Calculated properties

| Crystal | Symmetry | Case | Theory | Remark | Result |
|---|---|---|---|---|---|
| [Ir(NH3)(H2O)5]3+ cation in aqueous media | - | octahedral, spin multiplicity 1 | ωB97M-V/SMD//B3LYP-D4 with 12 explicit outer waters | - | total intrinsic atomic orbital charge on the outer waters 0.88 e |
| rutile TiO2 with 2 La for Ti and 2 interstitial H in 8 formula units | - | lowest arrangement found, stress-free, space group P1, the ideal rutile cell's axes a ≤ b, single domain at 0 K and fixed strain | GGA-PBEsol | the same calculation in r2SCAN+rVV10 missed its lab check; the rutile cell is probably only metastable; the rutile cell is partly reconstructed; functionals disagree on whether it's polar; the cell is polar, so this may be a frozen ferroelectric's response; undoped rutile TiO2 comes out much too soft | permittivity between fields of ±1 MV/cm (along c) 36.2; polarization induced by 1 MV/cm (along c, in the stiffer sense) 2.99 μC/cm²; energy density stored at 1 MV/cm (along c, in the stiffer sense) 1.47 J/cm³; polarization induced by 1 MV/cm (along c, in the softer sense) 3.24 μC/cm²; energy density stored at 1 MV/cm (along c, in the softer sense) 1.63 J/cm³ |
| gaseous Ta(OH)2 | - | name: dihydroxotantalum | r2SCAN-D4//ωB97X-D3(BJ) | not checked against measurements; a ground state's spin is unsure | vertical ionization energy 7.11 eV; adiabatic ionization energy 6.88 eV; vertical electron affinity 0.17 eV; adiabatic electron affinity 0.28 eV |
| β-Si3N4 | P63/m | Re on Si's site, net spin 0 μB at charge -1 and 1 μB at charge -2, in a metastable form at charge -1 | r²SCAN | one charge is never the lowest (negative U); such barriers missed their lab check, and real ones can be far lower | classical capture barrier from the configuration-coordinate curves (electron capture at charge -1) 2.25 eV; Marcus capture barrier (electron capture at charge -1) 1.25 eV; classical capture barrier from the configuration-coordinate curves (hole capture at charge -2) 0.61 eV; Marcus capture barrier (hole capture at charge -2) 0.47 eV |
| perovskite-type CaTiO3 | - | P21/c film in (111) orientation, strained -2% along both in-plane directions, a ≤ b ≤ c in the pseudocubic basis | GGA-PBEsol | not checked against measurements | lattice constant a 3.753 Å; lattice constant b 3.788 Å; lattice constant c 3.788 Å; volume per formula unit 53.79 Å³; mean bond angle at the anions that join octahedra 153.1 degrees; largest deviation of a cell angle from 90° 1.8 degrees |
| (La, Ga) co-substituted perovskite CaTiO3 (1 La on Ca sites and 1 Ga on Ti sites per 8 formula units) | - | single stress-free SQS, space group P1, pseudocubic axes a ≤ b ≤ c, single-domain response at 0 K and constant strain | LDA | the same calculation in r2SCAN+rVV10 missed its lab check; the cell is polar, so this may be a frozen ferroelectric's response; r2SCAN+rVV10 overestimates undoped CaTiO3's permittivity | permittivity between fields of ±1 MV/cm (along c) 101; polarization induced by 1 MV/cm (along c, in the stiffer sense) 8.26 μC/cm²; energy density stored at 1 MV/cm (along c, in the stiffer sense) 3.75 J/cm³; polarization induced by 1 MV/cm (along c, in the softer sense) 9.45 μC/cm²; energy density stored at 1 MV/cm (along c, in the softer sense) 4.28 J/cm³ |
| amorphous In-Zn oxide (In:Zn = 1:2) | - | O vacancy (charge +1; the missing O was bonded to 2 In and 1 Zn; nearest metals Zn at 1.7 Å, In at 2.1 Å, In at 2.1 Å, Zn at 2.9 Å and Zn at 3.2 Å) | LAK on r2SCAN geometries | not checked against measurements; a learned potential made the glass; this form is never the stable one in HSE06 | standard deviation of the whole ESR pattern from In, Ga and H hyperfine splittings 63.9 mT; standard deviation of the whole ESR pattern from In, Ga and H hyperfine splittings (without the nucleus that adds most) 8.8 mT; participation ratio of the spin (as a share of a cell of about 160 atoms) 0.091 |
| AlMe2Cl adsorbed on bare wurtzite ZnO(10-10) | - | not dissociated, surface concentration 0.75E14 cm-2 | r2SCAN+rVV10 | not checked against measurements; counts from the monomer, though the vapour can be largely dimers; at best metastable, as a reacted form is lower in r2SCAN+rVV10 | adsorption energy (negative if bound) -2.87 eV |
| a-In-Ga-O (cation ratio In:Ga = 1:1) | - | In atom (neighbours O at 2.03, 2.07, 2.09, 2.16 and 2.25 Å; nearest metal In at 3.15 Å; 2.83 Å from the defect) at interstitial H (charge +1; as a hydroxyl; nearest metals In at 2.6 Å, Ga at 2.8 Å, In at 2.8 Å, Ga at 3.0 Å and Ga at 3.0 Å) | r²SCAN | not checked against measurements; a learned potential made the glass; without the cell's charged background, about 0.2 eV higher per unit of positive charge; with the core hole its sign may differ | initial-state In 1s binding-energy shift (relative to its element's mean in the defect-free film) 0.38 eV; initial-state In 1s binding-energy shift (relative to the same atom without the defect) 0.46 eV |
| the reaction Mo(NH2)Cl* → MoCl* + NH2* on Mo/N-terminated β-Mo2N(001) | - | - | harmonic transition-state theory on r2SCAN+rVV10//rev-vdW-DF2 | the same calculation in rev-vdW-DF2 missed its lab check on barriers | log10 of the backward rate constant in s⁻¹ (300 °C, per site at unit coverages) 9.1 |
| dissociative (e,2e) reaction of gas-phase SiF2(NH2)2 leading to neutral SiF(NH2)2 and the F⁺ ion | - | - | B2GP-PLYP-D3(BJ)//ωB97X-D3(BJ) | not checked against measurements | thermochemical threshold energy at 0 K 24.38 eV |
| AlN | F-43m | γ-line for a rigid shift of 1/6[11-2] on the (111) plane, cut through the narrowly spaced double layer, i.e. the glide set | LDA on r2SCAN geometries | not checked against measurements | unstable stacking fault energy (relaxed only along the normal) 2295 mJ/m²; fault energy after the whole slip (relaxed only along the normal) -157 mJ/m² |
| m-ZrO2 (110) slab in vacuum (P21/c, 12 cation layers) | - | bare surfaces | r2SCAN+rVV10 | not checked against measurements | surface stress along the cell's 5.29 Å edge (positive if tensile) -2.64 N/m; surface stress perpendicular to the cell's 5.29 Å edge (positive if tensile) 1.54 N/m; magnitude of the shear surface stress along the cell's 5.29 Å edge 0.24 N/m |
| amorphous multicomponent oxide with In, Ga and Zn cations in a mole ratio of 3:1:2 | - | O atom (bonded to 1 In, 1 Ga and 1 Zn; 2.77 Å from the defect) at an O vacancy holding one H (charge +1; as H on metal; the missing O was bonded to 4 In; nearest metals In at 2.1 Å, In at 2.3 Å, In at 2.3 Å, In at 2.5 Å and Ga at 3.5 Å) | LAK on r2SCAN geometries | such values missed their lab check; a learned potential made the glass | quadrupole coupling C_Q of ¹⁷O 5.02 MHz |
| amorphous multicomponent oxide with In, Ga and Zn cations in a mole ratio of 2:1:2 | - | In atom (neighbours O at 2.16, 2.16, 2.16, 2.18, 2.27 and 2.38 Å; nearest metal Ga at 2.97 Å; 2.6 Å from the defect) at interstitial H (charge +1; as a hydroxyl; nearest metals In at 2.6 Å, In at 2.7 Å, Zn at 2.7 Å, Zn at 2.8 Å and Zn at 3.0 Å) | r2SCAN ΔSCF | not checked against measurements; a learned potential made the glass; without the cell's charged background, about 0.2 eV higher per unit of positive charge | core-level In 3d binding-energy shift (relative to its element's mean in the defect-free film) 0.24 eV |
| an O vacancy in amorphous In-Zn oxide (In:Zn = 2:1) | - | mean over sites, Fermi level at the conduction band minimum, against ½O2 | DD-PBE0 | a learned potential made the glass; not checked against measurements | formation energy (charge +2) 2.59 eV |